Calculated properties

With DFT (PBEsol), we obtain for ZrHfS₄ [#115] an atomic volume of 19.9 Å3/atom. Calculations on PtMg₂O₄ [#74] (ε_[001] = -2.25%, uniaxial) with PET-MAD-S 1.6 (machine-learned potential) yield an atomic volume of 11.0 Å3/atom.